PBEsol gives LaCo2BGe in I4mm a min. optical phonon freq. at Γ (imag. as negative) of 130.3 cm^-1, a phonon resistivity ρph perpendicular to c at T = 300 K of 47.34 micro-ohm cm, a ρc (phonon-limited, 300 K) of 15.28 micro-ohm cm, a λep of 0.290 and a mean free path le of conduction electrons at 300 K of 5.753 nm.

SevenNet-l3i5 (machine-learned potential) predicts that CoInO4 in P2_1/c has a bulk modulus K of 94 GPa.